DFT results

At the r2SCAN level, Ir<sub>8</sub>Ru (#139) ([100] axis strained uniaxially by -3%) shows a unit cell dimension c of 3.886 Å, a density ρ of 21.64 g/cm3, a mean NN distance of 2.627 Å, a min. Ru–1NN distance of 2.628 Å, a d<sub>max</sub> from Ru to its first coordination shell of 2.710 Å and a mean transverse strain ε<sub>trans</sub> of 0.696 %.

At the PBEsol level, Ce<sub>2</sub>O<sub>2</sub>S (#164) (under biaxial strain of +3% in the (0001) plane, other dimensions fixed) (remark: doubtful: the smearing may have much effect on the result) shows a magnetic moment per atom of 0.40 μ_B/atom.

At the DD-RSH-CAM level, CaBaNH (#186) shows a calculated E<sub>g</sub> of 2.98 eV.

According to HSE03, Al<sub>2</sub>RuIr<sub>2</sub>MnZr<sub>2</sub> (#115) has a near-Fermi-level density of states (DOS, window half-width ≈ 0.2 eV) of 0.326 states/eV per atom, a spin polarisation near the Fermi level of -30.18 % and a highest spin moment of any atom of 4.366 μ_B.